Computed values

| formula | space group | system | functional | remark | result |
|---|---|---|---|---|---|
| KTlAu2Te2 | P-3m1 | - | r2SCAN+SOC | - | average DOS within approximately ±0.2 eV of the Fermi level 0.030 states/eV per atom |
| CrPd2O6 | C2/m | - | r2SCAN+rVV10 | - | enthalpy of formation -0.96 eV per atom |
| luzonite (Cu3AsS4) | - | Pt_{As} defect, substitution level 1/4 | rev-vdW-DF2 | - | average DOS within approximately ±0.4 eV of the Fermi level 0.342 states/eV per atom |
| Y4RuPt3 | P4/mmm | Vac_{Pt}^0 defect (site 2 of 2), 32-atom supercell, elemental reference states | r2SCAN+SOC | doubtful: it includes the strain energy of another functional's geometry | formation enthalpy 2.24 eV |
| LaScP | I4/mmm | Zr_{Sc} defect, doped with 10% zirconium | r2SCAN-L | - | average DOS within approximately ±0.4 eV of the Fermi level 1.164 states/eV per atom |
| TiCrC | R3m | Vac_{C}^0 defect, 36-atom supercell | r2SCAN+rVV10 | - | average DOS within approximately ±0.4 eV of the Fermi level 0.772 states/eV per atom |
| ordered Ti2GaSn1.5Ge1.5 | Cm | - | PBEsol | - | average DOS within approximately ±0.4 eV of the Fermi level 0.404 states/eV per atom; mixing enthalpy with respect to Amm2 Ti2GaGe3 and Amm2 Ti2GaSn3 42.96 meV per atom |
| LiScI4 | C2/m | two-dimensional crystal, 1 layer thick | MS2 | doubtful: it includes the strain energy of another functional's geometry | enthalpy of formation -1.44 eV per atom |
| Mo3VTe8 | P-6m2 | - | r2SCAN | - | largest single-site spin moment (m_max) 1.240 Bohr magnetons |
| Nb8Ni | I4/mmm | (100) surface, 14.3 Å film | HISS | - | average DOS within approximately ±0.2 eV of the Fermi level 0.770 states/eV per atom |
| HfGe | Fm-3m | (001) surface, 21.5 Å film | PET-MAD-S 1.6 (machine-learned potential) | - | surface energy γ 0.99 J/m2 |
| A15 V3Pd | - | Pt_{V} defect, substitution level 1/24 | r2SCAN | - | a 4.785 Å; average distance from the impurity site to the 14 nearest atoms 2.796 Å; relative variation of the volume per atom 0.246 % |